Calculated properties

r²SCAN gives substitutional F on the O site in amorphous In-Ga-O (In:Ga = 2:1) (O site, first-shell In at 2.08, 2.14, 2.15 and 2.40 Å in the undefected cell) (remark: a learned potential made the glass; not checked against measurements; one site in one model) a Fermi level, counted upwards from the conduction band minimum, at which the ion takes two electrons and parts into a neutral O vacancy and a distant ion (charge +1) of 1.17 eV. PBEsol (partly with r2SCAN force constants) + T-matrix and Boltzmann transport gives Rh on Si's site in β-Si3N4 (P63/m) (charge +1, no free-carrier scattering, 1e20 defects/cm³) (remark: the same calculation in r2SCAN missed its lab check on dopants that give free carriers; this method makes the pure crystal's conductivity far too high) a mean phonon-defect scattering rate τ⁻¹ at 2 THz from the mass perturbation V$_M$ alone of 1.4 ns⁻¹, a mean phonon-defect scattering rate τ⁻¹ at 3 THz from the mass perturbation V$_M$ alone of 12 ns⁻¹, a mean phonon-defect scattering rate τ⁻¹ at 4 THz from the mass perturbation V$_M$ alone of 45 ns⁻¹, a mean phonon-defect scattering rate τ⁻¹ at 6 THz from the mass perturbation V$_M$ alone of 160 ns⁻¹, a mean phonon-defect scattering rate τ⁻¹ at 8 THz from the mass perturbation V$_M$ alone of 79 ns⁻¹ and a mean phonon-defect scattering rate τ⁻¹ at 12 THz from the mass perturbation V$_M$ alone of 59 ns⁻¹.